Simulation summary

Q: What does DFT-r2SCAN give for ordered Ta₀.₅Nb₀.₅N (P2/m, No. 10)?
A: The volume is 10.8 Å³ per atom.

Q: What does PET-OMAD-S (machine-learned potential) give for V8CO (P4/mmm) (at 6 GPa)?
A: The volume is 11.6 Å³ per atom.

Task: estimate the optB88-vdW result for AgGaSSe (R3m, No. 160).
Answer: volume 23.5 Å³ per atom

Task: estimate the PBE+U result for Ba2Eu2As2O (Cmce).
Answer: volume 30.9 Å³ per atom